Computed values

When MgGa2Te4 (space group R-3m) is calculated with r²SCAN+rVV10, the ΔE<sub>f</sub> is -0.55 eV/atom.
We ran DFT (r2SCAN) on PdBe5 (space group F-43m) and found that its Im ε<sub>inter</sub> at ħω = 3 eV is 12 and its Im ε<sub>inter</sub> at ħω = 5 eV is 10.
When tetragonal NdBi<sub>2</sub>O<sub>4</sub>Br (space group P4/mmm, tetragonal) is calculated with DFT (r2SCAN), the mean Bader atomic volume of neodymium is 15.8 Å^3, the mean Bader atomic volume of bismuth is 20.5 Å^3, the mean Bader atomic volume of oxygen is 13.7 Å^3 and the mean Bader atomic volume of bromine is 33.6 Å^3.
When YMg4Ir (space group Pmma) is calculated with DFT (r2SCAN), the average Bader charge of Y is 1.36 e, the average Bader charge of Mg is 0.88 e and the average Bader charge of Ir is -4.87 e.